DFT results

reaction C5H6* → C5H5* + H* on the Ru(10-11) surface; RPBE//rev-vdW-DF2 (remark: not checked against measurements); ΔE_rxn (species adsorbed separately) -0.60 eV
bare Mo(110), reaction MoCl5 → MoCl4* + Cl* at a full inhibitor layer of N,N-dimethylaniline (bound by PhNMe2 → C8H10N* + ½ H2; 2.0 per nm²), less one molecule per cell,, 1.54 nm² cell; rev-vdW-DF2//r²SCAN+rVV10 (remark: not checked against measurements; other bonds change too); reaction energy from the separated reactants to the adsorbed products -7.12 eV